Computed values

Compound	Case	Theory	Remark	Result
clean (100) surface of silicon with p(2×2) ordering of buckled dimers	C atom (bonded to 3 H and C; C-C 1.51 Å) of intact adsorbed GaEt3, coverage 0.85 × 10¹⁴ cm⁻²	PBEsol ΔSCF on r²SCAN+rVV10 geometries	not checked against measurements; at best metastable, as a reacted form is lower	C 1s BE shift from TEGa vapor (reference atom: C bonded to 3 H and C) -1.12 eV
SiO2 on the polar faces of 4H-SiC (model 4)	C atom (bonded to 1 C at 1.53 Å and 3 Si at 1.98 to 1.99 Å; 1.6 Å from the defect's centre; 3.2 Å into the 4H-SiC from the interface at the C face (000-1) of 4H-SiC) at a Si vacancy (charge +2; 3.9 Å into the 4H-SiC from the interface at the C face (000-1) of 4H-SiC) in a stack	r²SCAN ΔSCF on HSE06 geometries	atoms' shifts narrowly missed their lab check; one small model of the interface; atoms move off their sites	ΔBE (C 1s, same atom, with defect minus without) 1.79 eV